Calculations on a neutral oxygen vacancy (site 1 of 4) in ordered Mg0.875Zn0.125O (P4/mmm) (32-site supercell, all Δμ = 0 relative to the elemental phases) with DFT (PBEsol) yield a formation energy of 6.05 eV.

Calculations on a neutral bromine vacancy in a sheet of Ac2SiBr2 (35-site supercell, all Δμ = 0 relative to the elemental phases) with DFT (PBEsol) (remark: doubtful) yield a formation energy of 3.34 eV.

Calculations on a neutral Zn-on-Sn antisite (site 2 of 4) in a sheet of MgSn4ZnO6 (36-atom cell, from the pure elements) with DFT-LDA (remark: doubtful: it includes the strain energy of another functional's geometry) yield a formation energy of 0.40 eV.

Calculations on a neutral Be interstitial in BeCdSe2 (P-4m2) (32-atom cell, from the pure elements) with r2SCAN meta-GGA yield a formation energy of 2.68 eV.

With HSE06 hybrid DFT, we obtain for neutral carbon at an interstitial site in Ir3Pt (I4/mmm) (32-site supercell, μ_Pt at the Pt-rich limit) (remark: doubtful: it includes the strain energy of another functional's geometry) a formation energy of 1.92 eV.

Calculations on a neutral Ru-on-Cu antisite (4-fold site) in RuCu2O5 (C2/m) (32-atom cell, from the pure elements) with DFT (PBEsol) yield a formation energy of -0.47 eV.

Calculations on neutral iridium on the tantalum site in TaMnIrRh (I-4m2) (32-site supercell, all Δμ = 0 relative to the elemental phases) with DFT-LDA (remark: doubtful: it includes the strain energy of another functional's geometry) yield a formation energy of 1.01 eV.

Calculations on a neutral Cu vacancy (4-fold site) in Sr2IrCu3Ga4 (P-4m2) (30-atom cell, from the pure elements) with DFT (PBEsol) yield a formation energy of 0.69 eV.

With DFT-LDA, we obtain for a neutral nitrogen vacancy (site 1 of 2) in Hf8C2N3 (C2/m) (26-site supercell, all Δμ = 0 relative to the elemental phases) (remark: doubtful: it includes the strain energy of another functional's geometry) a formation energy of 4.75 eV.

With optB88-vdW, we obtain for a neutral Ni vacancy in YNiAl4 (P21/m) (24-atom cell, from the pure elements) (remark: doubtful: it includes the strain energy of another functional's geometry) a formation energy of 1.86 eV.

With r2SCAN-L, we obtain for a neutral iridium vacancy in BaIrRhP2 (I-4m2) (25-site supercell, all Δμ = 0 relative to the elemental phases) (remark: doubtful: it includes the strain energy of another functional's geometry) a formation energy of 1.44 eV.

Calculations on neutral rhodium on the germanium site in La2Rh3Ge (R-3m) (24-site supercell, all Δμ = 0 relative to the elemental phases) with DFT (PBEsol) yield a formation energy of 1.05 eV.

With vdW-DF3-opt2, we obtain for a neutral germanium vacancy (site 1 of 2) in ordered Si0.5Ge0.25Sn0.25 (R3m) (32-site supercell, all Δμ = 0 relative to the elemental phases) (remark: doubtful: it includes the strain energy of another functional's geometry) a formation energy of 1.34 eV.

With r2SCAN meta-GGA, we obtain for a neutral O interstitial in Ga6As5Sb (P3m1) (36-atom cell, from the pure elements) a formation energy of -1.28 eV.

Calculations on neutral hydrogen at an interstitial site in Cs2NaAsBr6 (Fm-3m) (30-site supercell, all Δμ = 0 relative to the elemental phases) with DFT (PBEsol) yield a formation energy of 1.71 eV.

Calculations on neutral argon at an interstitial site in CaPt3B (P-31m) (30-site supercell, all Δμ = 0 relative to the elemental phases) with HSE06 hybrid DFT (remark: doubtful: it includes the strain energy of another functional's geometry) yield a formation energy of 7.11 eV.

With HSE06 hybrid DFT, we obtain for the neutral selenium self-interstitial in WMoSe3Te (Pmm2) (24-site supercell, all Δμ = 0 relative to the elemental phases) (remark: doubtful: it includes the strain energy of another functional's geometry) a formation energy of 2.81 eV.

Calculations on a neutral O vacancy (3-fold site) in AgInSeO5 (C2/c) (32-atom cell, from the pure elements) with HSE06 hybrid DFT (remark: doubtful: it includes the strain energy of another functional's geometry) yield a formation energy of 2.71 eV.

Calculations on a neutral sulfur vacancy (next to 3 Mg and 3 Y) in MgY2S3 (P-3m1) (24-site supercell, all Δμ = 0 relative to the elemental phases) with SevenNet-l3i5 (machine-learned potential) yield a formation energy of 4.13 eV.

Calculations on neutral arsenic on the nitrogen site (next to 3 Ga and 1 In) in InGa3N2As2 (Pm) (32-site supercell, all Δμ = 0 relative to the elemental phases) with DFT-LDA (remark: doubtful: it includes the strain energy of another functional's geometry) yield a formation energy of -0.64 eV.

Calculations on a neutral cesium vacancy in Cs2AuAs (Cmcm) (32-site supercell, all Δμ = 0 relative to the elemental phases) with HSE06 hybrid DFT (remark: doubtful: it includes the strain energy of another functional's geometry) yield a formation energy of 1.11 eV.

With optB86b-vdW, we obtain for a neutral Ni-on-As antisite (site 2 of 3) in Ca2Pd3NiAs4 (P-4m2) (30-atom cell, from the pure elements) (remark: doubtful: it includes the strain energy of another functional's geometry) a formation energy of 0.67 eV.

Calculations on a neutral titanium vacancy (site 4 of 4) in Ti4TaRu3Al2 (P4mm) (40-site supercell, all Δμ = 0 relative to the elemental phases) with DFT (PBEsol) yield a formation energy of 1.61 eV.

With DFT-LDA, we obtain for a neutral Cd vacancy (site 4 of 4) in Cd4SnS3Te2 (Cm) (30-atom cell, from the pure elements) (remark: doubtful: it includes the strain energy of another functional's geometry) a formation energy of 0.81 eV.

With AM05, we obtain for neutral tellurium on the germanium site in CoGeTe (Pbca) (24-site supercell, all Δμ = 0 relative to the elemental phases) (remark: doubtful: it includes the strain energy of another functional's geometry) a formation energy of 0.85 eV.

With DFT (PBEsol), we obtain for neutral copper on the molybdenum site (next to 12 Al) in WMo3Cu2Al10 (Cmmm) (32-site supercell, all Δμ = 0 relative to the elemental phases) a formation energy of 1.37 eV.

Calculations on a neutral O vacancy (site 2 of 3) in MgSO4 (Pmn21) (24-atom cell, from the pure elements) with DFT (PBEsol) yield a formation energy of 2.77 eV.

Calculations on neutral zirconium on the titanium site (7-fold site) in ZrTiSiGe (Pm) (32-site supercell, all Δμ = 0 relative to the elemental phases) with r2SCAN meta-GGA yield a formation energy of -0.42 eV.

Calculations on the neutral zinc self-interstitial in Rb2CaZn2Se4 (C2/m) (36-site supercell, all Δμ = 0 relative to the elemental phases) with DFT (PBEsol) yield a formation energy of 1.91 eV.

With DFT-LDA, we obtain for a neutral zirconium vacancy in ZrI4 (C2/c) (40-site supercell, μ_Zr at the Zr-rich limit) (remark: doubtful: it includes the strain energy of another functional's geometry) a formation energy of 5.69 eV.

With r2SCAN meta-GGA, we obtain for neutral titanium on the cobalt site in Ti2CoAl (I4/mmm) (32-site supercell, all Δμ = 0 relative to the elemental phases) (remark: doubtful: the cells may be in different spin or electronic states, so their differences needn't come from the stated change) a formation energy of 1.46 eV.

Calculations on neutral helium at an interstitial site in LaGe3 (R-3m) (48-site supercell, μ_Ge at the Ge-rich limit) with AM05 (remark: doubtful: it includes the strain energy of another functional's geometry) yield a formation energy of 2.27 eV.